DFT results

NbWSi₄(010) (P2₁/m, No. 11), 9.1 Å film | LDA (VWN) | density of states within about 0.2 eV of the Fermi level 0.568 states/eV per atom
TiGeSi(001) (P2/c, No. 13), 8.6 Å film | DFT-PBEsol | density of states within about 0.2 eV of the Fermi level 0.701 states/eV per atom
PdNiSi₂(100) (Pmn2₁, No. 31), 5.1 Å film | DFT-r2SCAN (remark: doubtful) | density of states within about 0.2 eV of the Fermi level 0.348 states/eV per atom
VSSe (P6₃mc, No. 186) | MS2 | density of states within about 0.2 eV of the Fermi level 0.755 states/eV per atom
gamma-nickel(311), 5.2 Å film | DFT-PBE | density of states within about 0.2 eV of the Fermi level 1.668 states/eV per atom | spin polarisation near the Fermi level -77.92 % | largest spin moment on one atom 0.762 μB
PdNiGe₂(100) (Pmn2₁, No. 31), 5.4 Å film | PW91 | density of states within about 0.2 eV of the Fermi level 0.447 states/eV per atom
HfMoC (P3m1, No. 156) | DFT-PBEsol | density of states within about 0.2 eV of the Fermi level 0.678 states/eV per atom | mean Fermi velocity 2.131 10⁵ m/s
RuNiCu₃(110) (I4mm, No. 107), 3.6 Å film | DFT (LDA) | density of states within about 0.2 eV of the Fermi level 1.280 states/eV per atom | spin polarisation near the Fermi level -12.72 % | largest spin moment on one atom 0.440 μB